| compound | case | theory | remark | isotropic ⁷³Ge hyperfine coupling a [MHz] | axial ⁷³Ge hyperfine coupling b (A∥ = a + 2b) [MHz] |
|---|---|---|---|---|---|
| Ge (germanium) | substitutional Cd atom, at the measured lattice, charge 0, spin 1, about C3v symmetry, nucleus: Ge with 4 Ge at 2.41 to 2.45 Å, 2.41 Å from the atom with the most spin, mean of 3 alike | DFT-HSE06 | probably depends on the cell's size; sensitive to the k-mesh; the isotropic part lacks core polarization | 1.43 | -0.31 |